Relaxed structures from a DFT study of C on Si's site near the interface of nitrided SiO2 on the polar faces of 4H-SiC

They can include metastable forms and reference structures, such as a clean host or a free molecule. Learned potentials proposed many of the starting structures, and made any amorphous part.

A periodic cell (C84H3N13O62Si121, charge +2), relaxed in r2SCAN:
283
Lattice="11.0972 0 0 -0.4268 11.089 0 -0.4669 -0.38 26.8402" pbc="T T T"
Si 5.032 7.942 0.253
C 7.992 0.731 0.534
C 6.338 6.492 0.541
C 3.242 7.277 0.59
C 2.036 2.084 0.712
C 0.198 7.98 0.672
C 10.139 2.97 0.762
N 5.414 9.565 0.846
N 5.005 1.386 0.921
N 7.087 3.632 0.93
C 1.21 5.082 0.854
N 8.37 8.809 0.856
N 2.457 10.275 0.934
N 10.547 10.996 0.882
N 4.174 4.291 0.962
N 9.238 5.845 0.972
Si 7.114 10.028 1.247
Si 1.578 0.349 1.348
Si 9.736 1.164 1.29
Si 6.681 1.917 1.334
Si 8.04 7.1 1.338
Si 2.001 8.571 1.299
Si 10.049 9.319 1.285
Si 3.754 2.596 1.367
Si 0.766 3.357 1.416
Si 8.78 4.154 1.405
Si 5.817 4.788 1.38
Si 2.943 5.538 1.411
Si -0.163 6.274 1.443
Si 4.131 10.769 1.362
C 1.578 0.399 3.237
C 9.686 1.161 3.195
C 6.711 1.883 3.224
C 7.959 7.076 3.221
C 1.993 8.513 3.203
C 10.119 9.263 3.193
C 7.127 10.059 3.171
C 4.146 10.755 3.244
C 3.712 2.612 3.254
C 0.743 3.355 3.279
C 8.827 4.11 3.272
C 5.854 4.865 3.252
C 2.877 5.586 3.279
C -0.126 6.309 3.294
C 4.992 7.809 3.517
Si 8.841 10.519 3.833
Si 6.276 0.168 3.872
Si 3.284 0.893 3.887
Si 0.3 1.626 3.875
Si 8.408 2.375 3.874
Si 5.427 3.112 3.877
Si 2.447 3.846 3.903
Si 10.544 4.581 3.906
Si 7.553 5.35 3.892
Si 4.57 6.054 3.911
Si 1.585 6.807 3.896
Si 9.683 7.558 3.875
Si 6.727 8.335 3.851
Si 3.682 9.053 3.878
Si 0.718 9.76 3.857
C 8.833 10.5 5.737
C 6.273 0.158 5.772
C 3.288 0.893 5.777
C 0.298 1.623 5.765
C 8.411 2.369 5.766
C 5.432 3.115 5.767
C 2.442 3.851 5.784
C 10.544 4.585 5.784
C 7.553 5.341 5.777
C 4.573 6.072 5.814
C 1.581 6.808 5.786
C 9.679 7.551 5.765
C 6.699 8.301 5.782
C 3.698 9.029 5.803
C 0.721 9.75 5.756
Si 1.578 0.385 6.39
Si 9.689 1.128 6.383
Si 6.707 1.881 6.404
Si 3.724 2.62 6.401
Si 0.731 3.349 6.397
Si 8.832 4.099 6.391
Si 5.859 4.831 6.415
Si 2.858 5.573 6.413
Si -0.136 6.318 6.397
Si 7.983 7.057 6.408
Si 4.99 7.802 6.415
Si 1.99 8.528 6.424
Si 10.111 9.273 6.396
Si 7.131 10.028 6.4
Si 4.138 10.759 6.415
C 1.58 0.377 8.269
C 9.685 1.118 8.26
C 6.701 1.877 8.293
C 3.73 2.619 8.28
C 0.732 3.351 8.277
C 8.822 4.104 8.265
C 5.844 4.836 8.301
C 2.872 5.576 8.293
C -0.139 6.322 8.275
C 7.976 7.058 8.299
C 4.988 7.791 8.307
C 1.999 8.524 8.32
C 10.113 9.271 8.29
C 7.122 10.008 8.293
C 4.135 10.742 8.309
Si -0.12 -0.095 8.928
Si 7.983 0.644 8.927
Si 4.993 1.382 8.938
Si 2.031 2.09 8.883
Si 10.091 2.85 8.859
Si 7.131 3.603 8.93
Si 4.141 4.338 8.946
Si 1.156 5.107 8.887
Si 9.266 5.816 8.928
Si 6.269 6.559 8.942
Si 8.41 8.785 8.934
Si 5.416 9.508 8.945
Si 3.283 7.292 8.958
Si 0.285 8.034 8.951
Si 2.425 10.247 8.957
C 2.039 2.077 10.743
C 10.08 2.848 10.706
C -0.114 -0.088 10.832
C 7.982 0.645 10.821
C 4.985 1.377 10.831
C 7.132 3.61 10.821
C 1.159 5.12 10.752
C 9.265 5.814 10.827
C 6.269 6.557 10.838
C 8.409 8.791 10.826
C 5.407 9.497 10.844
C 4.141 4.34 10.854
C 3.273 7.283 10.864
C 0.274 8.029 10.857
C 2.417 10.24 10.867
Si 0.724 3.344 11.151
Si 9.702 1.156 11.433
Si 6.692 1.884 11.441
Si 8.859 4.078 11.438
Si 7.984 7.061 11.442
Si 1.581 0.404 11.51
Si 3.696 2.611 11.468
Si 5.858 4.834 11.485
Si 2.838 5.551 11.5
Si -0.13 6.289 11.496
Si 4.979 7.763 11.502
Si 1.975 8.506 11.5
Si 10.112 9.29 11.481
Si 7.113 10.012 11.455
Si 4.133 10.738 11.47
C 0.731 3.341 12.876
C 9.721 1.18 13.325
C 6.678 1.891 13.306
C 7.993 7.068 13.305
C 7.107 10.018 13.338
C 3.682 2.617 13.374
C 8.896 4.06 13.352
C 5.9 4.838 13.396
C 2.822 5.512 13.438
C -0.135 6.262 13.448
C 4.963 7.731 13.423
C 1.96 8.492 13.384
C 10.109 9.317 13.387
C 4.131 10.719 13.36
C 1.585 0.424 13.501
Si 0.351 1.846 13.903
Si 8.402 2.368 13.922
Si 2.207 3.743 13.9
Si -0.381 4.392 13.907
Si 7.658 5.34 13.933
Si 3.676 8.99 13.948
Si 8.806 10.56 13.937
Si 6.251 0.166 13.952
Si 3.328 0.893 14.022
Si 5.415 3.132 13.995
Si 9.669 7.593 13.975
Si 6.695 8.275 13.979
Si 4.551 5.969 14.074
Si 1.558 6.736 14.103
Si 0.71 9.749 14.091
C 0.723 3.304 15.197
O 7.956 5.459 15.544
H 6.708 8.274 15.46
O 3.641 0.967 15.645
O 8.393 2.196 15.559
O 3.477 8.945 15.571
O 8.571 10.738 15.57
N 6.309 0.413 15.695
O 4.564 5.68 15.714
N 9.497 7.781 15.688
N 5.369 3.097 15.751
N 0.725 9.429 15.84
N 1.621 6.793 15.882
Si 7.94 0.753 16.179
Si 5.062 1.463 16.308
H 0.705 3.276 16.285
Si 2.123 8.435 16.312
Si 8.989 6.32 16.449
Si 5.016 4.48 16.741
O 10.359 5.441 16.719
Si -0.634 8.78 16.731
Si 0.605 6.254 17.211
O 6.172 5.085 17.712
O 7.982 0.837 17.757
O 3.913 3.934 17.845
O 8.23 6.753 17.783
O 0.012 7.679 17.753
O 2.571 8.39 17.843
O 4.925 1.532 17.929
O 9.748 9.688 17.867
Si 6.898 6.26 18.543
O 1.147 5.64 18.644
O 5.912 7.535 18.717
Si 3.978 2.587 18.759
O 0.217 0.665 18.877
O 2.5 1.959 18.913
O 5.987 10.242 19.146
Si 7.574 0.286 19.203
Si 9.964 10.467 19.267
Si 2.43 8.829 19.376
O 2.015 10.393 19.368
Si 1.695 0.735 19.551
Si 5.5 8.774 19.676
O 8.497 10.771 19.837
O 7.496 5.676 19.93
O 3.92 8.745 19.997
O 7.265 1.605 20.082
Si 0.72 6.314 20.094
O 1.392 7.814 20.129
O 4.534 2.813 20.267
O 10.192 6.044 20.295
O -0.403 9.843 20.615
O 8.958 3.65 20.819
Si 8.821 5.286 20.77
O 6.256 8.488 21.058
O 1.451 0.896 21.162
Si 7.898 2.498 21.281
O 1.363 5.638 21.45
Si 5.136 2.595 21.742
Si 0.253 10.713 21.84
O 6.597 3.276 21.873
O 5.297 1.039 22.172
O 8.442 5.736 22.29
O 8.491 1.488 22.405
O 7.99 9.862 22.395
Si 6.644 8.992 22.512
O 1.335 9.938 22.768
O 10.632 0.111 22.856
O 4.185 3.259 22.875
Si 9.047 0.105 23.049
Si 1.509 5.862 23.036
O 5.494 9.836 23.251
O 2.657 6.965 23.427
O 6.809 7.649 23.375
Si 7.646 6.317 23.527
Si 5.328 0.204 23.558
O 2.093 4.531 23.749
O 0.099 6.216 23.76
O 6.377 5.19 23.906
O 3.822 0.03 24.049
Si 3.382 3.7 24.164
Si 2.004 10.337 24.19
O 8.661 -0.042 24.633
O 6.195 0.924 24.746
O 8.69 6.592 24.697
Si 2.928 7.552 24.902
C 5.703 5.185 24.995
Si 10.193 6.115 25.04
O 2.23 8.983 25.02
O 1.513 0.226 25.078
O 2.806 2.56 25.139
O 4.543 4.641 25.094
O 0.054 2.307 25.189
O 8.344 2.38 25.28
O 9.978 4.537 25.402
O 4.474 7.649 25.437
Si 7.648 0.888 25.493
Si 1.49 1.719 25.681
Si 9.785 2.968 25.782
O 6.322 5.743 25.988
O 2.306 6.558 26.054
O -0.348 7.228 26.103
H 0.795 4.707 26.604

A periodic cell (C84H3N13O62Si121, charge +1, net moment 1 μB), relaxed in r2SCAN:
283
Lattice="11.0972 0 0 -0.4268 11.089 0 -0.4669 -0.38 26.8402" pbc="T T T"
Si 5.029 7.949 0.262
C 7.991 0.735 0.536
C 6.334 6.496 0.548
C 3.239 7.281 0.59
C 2.033 2.087 0.715
C 0.195 7.984 0.678
C 10.137 2.973 0.766
N 5.411 9.579 0.826
N 5.003 1.393 0.918
N 7.085 3.636 0.929
C 1.207 5.086 0.855
N 8.366 8.811 0.856
N 2.453 10.277 0.931
N 10.544 10.999 0.883
N 4.172 4.295 0.96
N 9.236 5.848 0.971
Si 9.733 1.166 1.298
Si 6.678 1.922 1.339
Si 8.037 7.103 1.347
Si 1.997 8.574 1.307
Si 10.043 9.321 1.293
Si 7.107 10.03 1.253
Si 1.576 0.35 1.354
Si 3.754 2.601 1.373
Si 0.764 3.362 1.422
Si 8.776 4.158 1.412
Si 5.814 4.791 1.389
Si 2.942 5.543 1.416
Si 4.131 10.772 1.363
Si -0.166 6.278 1.45
C 1.575 0.401 3.239
C 9.683 1.163 3.198
C 6.707 1.884 3.226
C 7.955 7.079 3.224
C 1.989 8.517 3.204
C 10.114 9.266 3.196
C 7.122 10.058 3.169
C 4.142 10.755 3.239
C 3.709 2.614 3.256
C 0.74 3.357 3.282
C 8.824 4.112 3.275
C 5.849 4.867 3.254
C 2.876 5.588 3.279
C -0.129 6.312 3.297
C 4.987 7.805 3.443
Si 8.833 10.518 3.837
Si 6.272 0.167 3.874
Si 3.283 0.892 3.888
Si 0.297 1.628 3.88
Si 8.404 2.378 3.879
Si 5.424 3.116 3.882
Si 2.446 3.851 3.907
Si 10.54 4.584 3.911
Si 7.547 5.354 3.898
Si 4.569 6.066 3.917
Si 1.585 6.81 3.898
Si 9.677 7.56 3.88
Si 6.71 8.331 3.86
Si 3.686 9.045 3.875
Si 0.715 9.76 3.861
C 8.83 10.502 5.74
C 6.27 0.157 5.772
C 3.286 0.893 5.778
C 0.296 1.625 5.767
C 8.408 2.371 5.769
C 5.43 3.117 5.77
C 2.44 3.853 5.787
C 10.542 4.587 5.787
C 7.549 5.345 5.781
C 4.572 6.069 5.804
C 1.581 6.81 5.787
C 9.677 7.553 5.768
C 6.701 8.304 5.774
C 3.696 9.031 5.785
C 0.72 9.753 5.758
Si 1.576 0.387 6.391
Si 9.685 1.13 6.386
Si 6.703 1.88 6.407
Si 3.723 2.621 6.403
Si 0.729 3.353 6.401
Si 8.826 4.104 6.396
Si 5.849 4.838 6.421
Si 2.864 5.578 6.417
Si -0.136 6.322 6.399
Si 7.975 7.066 6.413
Si 4.989 7.802 6.41
Si 1.995 8.531 6.423
Si 10.109 9.275 6.398
Si 7.126 10.021 6.404
Si 4.135 10.752 6.415
C 1.579 0.378 8.271
C 9.684 1.119 8.264
C 6.701 1.878 8.296
C 3.729 2.619 8.281
C 0.731 3.352 8.28
C 8.821 4.104 8.268
C 5.844 4.835 8.306
C 2.87 5.577 8.293
C -0.139 6.324 8.277
C 7.976 7.058 8.304
C 4.987 7.792 8.303
C 1.998 8.525 8.318
C 10.113 9.273 8.293
C 7.122 10.01 8.295
C 4.134 10.743 8.308
Si -0.122 -0.093 8.928
Si 7.981 0.644 8.928
Si 4.992 1.381 8.937
Si 2.029 2.093 8.883
Si 10.088 2.853 8.861
Si 7.127 3.606 8.933
Si 4.139 4.341 8.947
Si 1.156 5.109 8.889
Si 9.263 5.818 8.929
Si 6.267 6.561 8.942
Si 0.285 8.035 8.948
Si 8.407 8.785 8.935
Si 5.415 9.509 8.944
Si 3.282 7.294 8.956
Si 2.424 10.249 8.954
C 2.039 2.078 10.744
C 10.082 2.847 10.71
C -0.114 -0.089 10.834
C 7.983 0.644 10.824
C 4.987 1.376 10.832
C 7.133 3.607 10.827
C 1.159 5.117 10.751
C 9.267 5.812 10.831
C 6.27 6.555 10.839
C 8.41 8.789 10.829
C 5.408 9.494 10.845
C 4.141 4.338 10.856
C 3.274 7.281 10.865
C 0.275 8.027 10.858
C 2.418 10.238 10.866
Si 0.727 3.344 11.153
Si 9.705 1.154 11.431
Si 6.695 1.881 11.44
Si 8.861 4.074 11.436
Si 7.986 7.057 11.44
Si 1.584 0.403 11.504
Si 3.698 2.608 11.464
Si 5.86 4.831 11.481
Si 2.84 5.55 11.495
Si -0.127 6.286 11.492
Si 4.981 7.761 11.498
Si 1.979 8.504 11.495
Si 10.115 9.288 11.476
Si 7.115 10.009 11.452
Si 4.135 10.735 11.466
C 0.731 3.334 12.878
C 9.722 1.177 13.328
C 6.679 1.888 13.31
C 7.994 7.065 13.307
C 7.108 10.015 13.339
C 3.682 2.613 13.375
C 8.897 4.057 13.356
C 5.9 4.836 13.398
C 2.822 5.509 13.44
C -0.134 6.258 13.45
C 4.964 7.729 13.424
C 1.961 8.489 13.385
C 10.11 9.314 13.388
C 4.132 10.716 13.36
C 1.587 0.421 13.501
Si 6.253 0.163 13.947
Si 0.353 1.844 13.902
Si 8.403 2.364 13.92
Si 2.208 3.74 13.897
Si -0.38 4.387 13.904
Si 7.659 5.336 13.93
Si 3.678 8.987 13.944
Si 8.806 10.556 13.934
Si 3.33 0.891 14.018
Si 5.417 3.128 13.989
Si 9.671 7.588 13.969
Si 6.696 8.272 13.976
Si 4.551 5.967 14.068
Si 1.559 6.733 14.097
Si 0.711 9.748 14.084
C 0.727 3.304 15.2
O 7.955 5.456 15.546
H 6.711 8.271 15.458
O 3.641 0.964 15.646
O 8.393 2.193 15.561
O 3.479 8.942 15.571
O 8.571 10.732 15.571
N 6.308 0.408 15.697
O 4.565 5.68 15.715
N 9.501 7.777 15.687
N 5.369 3.094 15.751
N 0.726 9.43 15.84
N 1.62 6.792 15.883
Si 7.939 0.748 16.174
Si 5.062 1.46 16.302
H 0.709 3.278 16.289
Si 2.123 8.435 16.305
Si 8.988 6.318 16.445
Si 5.016 4.478 16.734
O 10.356 5.44 16.731
Si -0.632 8.777 16.725
Si 0.604 6.256 17.209
O 6.167 5.084 17.715
O 7.982 0.832 17.755
O 3.914 3.935 17.846
O 8.228 6.755 17.78
O 0.011 7.68 17.756
O 2.568 8.397 17.84
O 4.923 1.529 17.929
O 9.748 9.685 17.866
Si 6.897 6.262 18.536
O 1.145 5.644 18.648
O 5.913 7.539 18.715
Si 3.981 2.587 18.755
O 0.22 0.663 18.871
O 2.5 1.963 18.916
Si 7.578 0.29 19.202
O 5.991 10.245 19.161
Si 9.965 10.466 19.26
Si 2.43 8.833 19.372
O 2.02 10.398 19.376
Si 1.694 0.738 19.55
Si 5.5 8.774 19.678
O 8.502 10.777 19.837
O 7.493 5.681 19.926
O 3.919 8.747 19.995
O 7.273 1.612 20.08
Si 0.718 6.321 20.094
O 1.393 7.82 20.13
O 4.534 2.812 20.266
O 10.188 6.056 20.297
O -0.402 9.842 20.611
O 8.958 3.661 20.82
Si 8.817 5.298 20.77
O 6.247 8.476 21.064
O 1.44 0.901 21.16
Si 7.9 2.507 21.28
O 1.357 5.647 21.451
Si 5.138 2.598 21.741
Si 0.247 10.715 21.837
O 6.597 3.285 21.867
O 5.313 1.042 22.167
O 8.432 5.749 22.286
O 8.495 1.502 22.406
O 7.966 9.882 22.385
Si 6.631 8.997 22.514
O 1.332 9.944 22.765
O 10.622 0.105 22.851
O 4.186 3.254 22.877
Si 1.506 5.868 23.04
Si 9.037 0.114 23.05
O 5.473 9.833 23.247
O 2.652 6.972 23.428
O 6.813 7.662 23.385
Si 7.641 6.323 23.532
Si 5.327 0.21 23.557
O 2.097 4.533 23.738
O 0.095 6.215 23.763
O 6.372 5.199 23.905
O 3.813 0.057 24.029
Si 3.381 3.701 24.166
Si 2.004 10.349 24.186
O 8.655 -0.041 24.631
O 6.196 0.922 24.743
O 8.689 6.592 24.697
Si 2.929 7.557 24.906
C 5.699 5.191 24.998
Si 10.19 6.115 25.049
O 2.249 8.998 25.011
O 1.509 0.233 25.073
O 2.799 2.564 25.137
O 4.539 4.643 25.09
O 0.05 2.308 25.19
O 8.344 2.378 25.279
O 9.973 4.536 25.398
O 4.474 7.64 25.439
Si 7.646 0.888 25.504
Si 1.485 1.723 25.689
Si 9.781 2.968 25.79
O 6.316 5.746 25.989
O 2.293 6.572 26.051
O -0.357 7.232 26.105
H 0.791 4.71 26.606

A periodic cell (C84H3N13O62Si121, charge -2), relaxed in r2SCAN:
283
Lattice="11.0972 0 0 -0.4268 11.089 0 -0.4669 -0.38 26.8402" pbc="T T T"
O 6.029 5.768 0.152
C 6.476 7.084 0.545
C 8.028 0.698 0.608
C 3.354 7.319 0.724
C 2.038 2.075 0.755
C 10.148 2.963 0.813
C 1.221 5.114 0.852
C 0.297 8.147 0.895
N 5.437 9.727 0.941
N 5.024 1.422 0.976
N 7.151 3.543 0.987
N 4.127 4.219 0.98
N 9.269 5.887 0.968
N 8.487 8.943 0.967
N 2.493 10.317 1.002
N 10.595 11.052 0.97
Si 5.809 4.646 1.283
Si 8.086 7.221 1.296
Si 5.099 7.997 1.251
Si 7.16 10.062 1.321
Si 1.607 0.361 1.418
Si 9.767 1.168 1.361
Si 6.721 1.892 1.382
Si 3.743 2.582 1.407
Si 0.778 3.394 1.428
Si 8.807 4.204 1.41
Si 2.963 5.55 1.41
Si -0.12 6.426 1.381
Si 1.987 8.597 1.377
Si 10.158 9.353 1.386
Si 4.162 10.826 1.431
C 5.879 4.899 3.188
C 5.007 7.862 3.229
C 7.152 10.083 3.248
C 1.605 0.429 3.309
C 9.7 1.188 3.261
C 6.732 1.892 3.277
C 3.724 2.626 3.302
C 0.763 3.384 3.303
C 8.855 4.143 3.289
C 2.9 5.608 3.291
C -0.096 6.346 3.3
C 8.032 7.128 3.26
C 2.058 8.562 3.298
C 10.139 9.334 3.316
C 4.16 10.794 3.321
Si 4.61 6.136 3.849
Si 6.295 0.183 3.917
Si 3.308 0.914 3.939
Si 0.32 1.656 3.904
Si 8.427 2.415 3.893
Si 5.45 3.153 3.87
Si 2.471 3.883 3.913
Si 10.568 4.637 3.9
Si 7.581 5.408 3.853
Si 1.61 6.846 3.896
Si 9.72 7.599 3.901
Si 6.728 8.335 3.853
Si 3.743 9.058 3.911
Si 0.752 9.78 3.914
Si 8.855 10.539 3.9
C 6.292 0.185 5.823
C 3.307 0.92 5.834
C 0.316 1.654 5.805
C 8.428 2.403 5.798
C 5.451 3.151 5.781
C 2.46 3.88 5.809
C 10.564 4.617 5.803
C 7.569 5.372 5.774
C 4.602 6.106 5.774
C 1.608 6.835 5.809
C 9.713 7.582 5.813
C 6.719 8.327 5.787
C 3.736 9.056 5.828
C 0.752 9.784 5.819
C 8.846 10.535 5.809
Si 1.597 0.415 6.417
Si 9.702 1.161 6.407
Si 6.722 1.911 6.412
Si 3.745 2.651 6.408
Si 0.747 3.385 6.406
Si 8.845 4.138 6.387
Si 5.872 4.877 6.398
Si 2.898 5.611 6.399
Si -0.108 6.35 6.404
Si 8 7.092 6.401
Si 5.018 7.825 6.411
Si 2.03 8.555 6.432
Si 10.135 9.301 6.418
Si 7.143 10.04 6.42
Si 4.158 10.773 6.438
C 1.594 0.405 8.305
C 9.7 1.148 8.295
C 6.716 1.904 8.318
C 3.748 2.644 8.301
C 0.748 3.377 8.302
C 8.838 4.13 8.28
C 5.862 4.86 8.309
C 2.894 5.6 8.299
C -0.119 6.344 8.298
C 7.993 7.078 8.317
C 5.007 7.809 8.322
C 2.018 8.545 8.343
C 10.131 9.297 8.326
C 7.135 10.029 8.326
C 4.152 10.766 8.342
Si -0.109 -0.068 8.94
Si 7.995 0.666 8.936
Si 5.009 1.404 8.944
Si 2.046 2.119 8.89
Si 10.102 2.88 8.868
Si 7.143 3.633 8.931
Si 4.158 4.366 8.941
Si 1.178 5.132 8.888
Si 9.279 5.841 8.926
Si 6.285 6.58 8.941
Si 8.423 8.804 8.939
Si 3.302 7.313 8.957
Si 0.303 8.056 8.952
Si 5.43 9.525 8.953
Si 2.439 10.27 8.961
C 10.091 2.867 10.728
C 7.993 0.661 10.843
C 4.999 1.394 10.849
C 2.05 2.098 10.76
C 7.144 3.626 10.84
C 1.174 5.133 10.76
C 9.277 5.826 10.841
C 6.279 6.569 10.85
C 8.421 8.803 10.842
C -0.106 -0.067 10.854
C 4.153 4.355 10.862
C 3.287 7.297 10.877
C 0.286 8.044 10.871
C 5.419 9.506 10.863
C 2.427 10.257 10.881
Si 0.738 3.363 11.157
Si 9.712 1.173 11.442
Si 6.707 1.899 11.445
Si 8.869 4.091 11.443
Si 7.993 7.071 11.434
Si 1.592 0.421 11.503
Si 3.709 2.626 11.464
Si 5.866 4.846 11.48
Si 2.852 5.566 11.49
Si -0.116 6.301 11.483
Si 4.991 7.772 11.503
Si 1.99 8.521 11.491
Si 10.123 9.306 11.475
Si 7.126 10.021 11.454
Si 4.144 10.748 11.465
C 0.733 3.348 12.886
C 6.687 1.897 13.32
C 7.994 7.072 13.302
C 7.116 10.022 13.345
C 9.726 1.191 13.351
C 3.686 2.625 13.38
C 8.899 4.067 13.379
C 5.896 4.84 13.405
C 2.825 5.519 13.435
C -0.13 6.27 13.443
C 4.968 7.733 13.442
C 1.968 8.505 13.384
C 10.113 9.329 13.39
C 4.137 10.723 13.361
C 1.588 0.433 13.505
Si 6.259 0.166 13.937
Si 0.359 1.858 13.909
Si 8.405 2.372 13.947
Si 2.213 3.753 13.897
Si -0.375 4.402 13.91
Si 7.647 5.346 13.92
Si 9.672 7.597 13.945
Si 3.683 8.996 13.947
Si 8.809 10.568 13.947
Si 3.329 0.898 14.004
Si 5.42 3.13 13.993
Si 6.701 8.279 13.978
Si 4.545 5.965 14.079
Si 1.563 6.749 14.07
Si 0.714 9.759 14.077
C 0.74 3.32 15.207
O 7.891 5.48 15.541
H 6.723 8.278 15.46
O 3.626 0.954 15.634
O 8.377 2.184 15.594
O 3.473 8.949 15.576
O 8.564 10.739 15.589
N 6.303 0.386 15.683
O 4.522 5.635 15.724
N 9.478 7.792 15.656
N 5.367 3.07 15.758
N 0.719 9.434 15.833
N 1.613 6.802 15.85
Si 7.917 0.735 16.202
Si 5.055 1.428 16.282
H 0.727 3.293 16.297
Si 2.114 8.438 16.302
Si 8.944 6.343 16.41
O 10.308 5.446 16.635
Si 5.003 4.442 16.748
Si 10.451 8.771 16.691
Si 0.563 6.246 17.123
O 6.15 5.098 17.691
O 8.204 6.786 17.749
O -0.01 7.661 17.71
O 7.886 0.797 17.786
O 2.553 8.396 17.835
O 9.706 9.648 17.826
O 4.91 1.431 17.896
O 3.952 3.856 17.89
O 1.074 5.583 18.526
Si 6.882 6.271 18.516
O 5.903 7.549 18.706
O 0.253 0.581 18.791
Si 3.99 2.473 18.759
O 2.485 1.9 18.899
Si 9.976 10.415 19.217
Si 7.574 0.269 19.274
O 5.998 10.207 19.305
Si 2.418 8.775 19.388
O 2.043 10.351 19.431
Si 1.683 0.68 19.555
Si 5.495 8.714 19.757
O 8.54 10.767 19.797
O 7.478 5.672 19.874
Si 0.67 6.239 19.986
O 3.902 8.668 20.014
O 1.364 7.734 20.073
O 7.324 1.584 20.165
O 4.587 2.532 20.245
O 10.139 6.058 20.283
O -0.399 9.767 20.549
Si 8.746 5.344 20.828
O 8.869 3.712 20.878
O 1.335 0.862 21.138
O 6.213 8.309 21.135
O 1.425 5.412 21.157
Si 7.855 2.541 21.377
Si 5.084 2.333 21.773
Si 0.175 10.649 21.82
O 6.462 3.183 21.913
O 7.593 10.246 22.167
O 5.351 0.806 22.26
O 8.18 5.812 22.26
O 8.572 1.663 22.525
Si 6.604 9.028 22.518
O 3.911 2.836 22.726
O 1.266 9.908 22.739
O 10.488 -0.043 22.78
Si 1.243 5.448 22.76
Si 8.923 0.164 23.047
O -0.355 5.473 23.073
O 5.309 9.562 23.29
O 1.817 4.114 23.433
O 2.033 6.676 23.473
O 7.332 7.986 23.457
Si 7.568 6.422 23.619
Si 5.252 -0.039 23.661
Si 3.192 3.504 23.986
O 6.08 5.82 24.003
O 3.739 -0.222 24.127
Si 1.87 10.168 24.238
O 4.205 4.732 24.43
C 5.554 4.657 24.41
O 8.589 -0.206 24.594
Si 10.178 5.657 24.603
O 6.174 3.668 24.669
O 8.741 6.36 24.701
O 6.145 0.62 24.845
Si 1.72 7.17 25.008
O 1.816 8.766 24.988
O 1.463 0.11 25.128
O 2.712 2.46 25.112
O -0.01 2.071 25.233
O 8.329 2.134 25.338
O 9.915 4.248 25.288
O 0.245 6.533 25.281
Si 7.611 0.686 25.576
Si 1.458 1.603 25.739
Si 9.74 2.751 25.829
O 2.79 6.667 26.108
H 0.786 4.71 26.601
